Ta-Cr-Rh compound Ta<sub>5</sub>Cr<sub>4</sub>Rh (P4/mmm, #123)
functional: r²SCAN
volume: 15.0 A^3/atom

scandium tantalum gallium nitride (Sc<sub>4</sub>Ta<sub>2</sub>Ga<sub>3</sub>N<sub>3</sub>) (C2/c, #15)
functional: r²SCAN
Ga 4p electron count per atom (filled states): 2.3
occupied Ga 4p band centre relative to E<sub>F</sub>: -2.62 eV
N 2p electron count per atom (filled states): 4.1
occupied N 2p band centre relative to E<sub>F</sub>: -5.26 eV

Zr-V-Mn compound ZrV<sub>4</sub>Mn<sub>5</sub> (P4/mmm, #123)
functional: r²SCAN
imaginary part of the interband dielectric function at 3 eV: 22
imaginary part of the interband dielectric function at 5 eV: 9.6

manganese rhodium arsenide (MnRhAs<sub>2</sub>) (P-3m1, #164)
functional: r²SCAN
magnetization: 0.72 T
spin polarization of the density of states at the Fermi level: 65 %